| crystal | symmetry | system | theory | remark | result |
|---|---|---|---|---|---|
| rucklidgeite (PbBi2Te4) | R-3m | - | r2SCAN+rVV10 | - | directionally averaged hole effective mass (harmonic mean) 0.186 m0 |
| AgAuK4Sb2 | C2/m, #12 | - | PBE | - | directionally averaged hole effective mass (harmonic mean) 1.214 m0; Hill-averaged shear modulus GH 8.48 GPa; VRH Young's modulus 21.86 GPa; highest Gamma-point phonon wavenumber of the calculated cell 179.0 1/cm; energy relative to the composition-weighted average of K2AuSb and K2AgSb in their Cmcm forms -0.979 meV/atom; ν_VRH 0.288 |
| Cd3Ga2O8Sn | Cm, #8 | - | revTPSS | doubtful | directionally averaged hole effective mass (harmonic mean) 1.268 m0 |
| BiFeLaO6Sc | R3, #146 | - | LDA | not the ground state; doubtful | directionally averaged hole effective mass (harmonic mean) 3.693 m0 |
| BiO6Pb2S6Sb3 | P1, #1 | - | PBEsol | doubtful | directionally averaged hole effective mass (harmonic mean) 1.145 m0 |
| Al12As8PSb3 | Cm, #8 | - | PBE | - | directionally averaged hole effective mass (harmonic mean) 0.229 m0; energy relative to the composition-weighted average of Al3PAs2 and Al3SbAs2 in their Imm2 forms 6.485 meV/atom |
| InAl4Sb5 | R3m | - | PBE | - | directionally averaged hole effective mass (harmonic mean) 0.140 m0; Hill-averaged shear modulus GH 26.95 GPa; VRH Young's modulus 67.83 GPa; elastic stiffness constant C11 87.48 GPa; elastic stiffness constant C12 28.71 GPa |
| SSb4SeTe4 | Pm, #6 | - | r2SCAN+D4 | - | directionally averaged hole effective mass (harmonic mean) 0.112 m0 |
| MgZnSe2 | P3m1 | - | PBE+D3(BJ) | - | directionally averaged hole effective mass (harmonic mean) 0.336 m0 |
| BeMg3O4 | Cm, #8 | - | PBE | doubtful | directionally averaged hole effective mass (harmonic mean) 1.211 m0 |
| PbSnS2 | P21/m | sheet, 1 layer | LDA | - | directionally averaged hole effective mass (harmonic mean) 0.218 m0 |
| BrClIn2 | Amm2, #38 | - | rev-vdW-DF2 | - | directionally averaged hole effective mass (harmonic mean) 0.330 m0; Hill-averaged shear modulus GH 7.95 GPa; VRH Young's modulus 20.73 GPa; ν_VRH 0.304 |
| rock-salt strontium selenide | - | - | r2SCAN+D3(BJ) | - | directionally averaged hole effective mass (harmonic mean) 0.457 m0 |
| AlGa3N6Sc2 | Cm, #8 | - | AM05 | - | directionally averaged hole effective mass (harmonic mean) 0.747 m0 |
| Cu2InLaO4 | C2/m, #12 | - | r2SCAN | doubtful | directionally averaged hole effective mass (harmonic mean) 2.848 m0 |
| GeO12SnTi4 | C222, #21 | - | AM05 | - | directionally averaged hole effective mass (harmonic mean) 2.646 m0 |
| BGaP2 | P3m1, #156 | - | PBEsol | doubtful: the gap is so narrow that the bands may be inverted | directionally averaged hole effective mass (harmonic mean) 0.320 m0 |
| 3R-molybdenum diselenide | R3m, #160 | atomically thin sheet, 1 layer thick | rVV10 | - | directionally averaged hole effective mass (harmonic mean) 0.667 m0 |
| Al2AsGaP2 | Cm, #8 | - | PBEsol | - | directionally averaged hole effective mass (harmonic mean) 0.260 m0; Hill-averaged shear modulus GH 45.38 GPa; VRH Young's modulus 114.7 GPa; ν_VRH 0.264; Vickers hardness (empirical model) 6.853 GPa; vL (polycrystal) 6.438 km s⁻¹ |
| B2Ga4PSb5 | P1, #1 | - | r2SCAN | doubtful: the gap is so narrow that the bands may be inverted | directionally averaged hole effective mass (harmonic mean) 0.124 m0 |
| Sc6Al3InN10 | Pm | - | PBEsol | - | directionally averaged hole effective mass (harmonic mean) 0.676 m0; energy relative to the composition-weighted average of Sc3In2N5 and Sc3Al2N5 in their R-3m forms 27.04 meV/atom |
| Al6As3P2Sb | Cm, #8 | - | SCAN | - | directionally averaged hole effective mass (harmonic mean) 0.343 m0 |
| S8SiSn3 | C2, #5 | - | PBEsol | - | directionally averaged hole effective mass (harmonic mean) 0.806 m0 |
| S2Se2SiSn | C2, #5 | - | PBEsol+D3(BJ) | - | directionally averaged hole effective mass (harmonic mean) 0.626 m0 |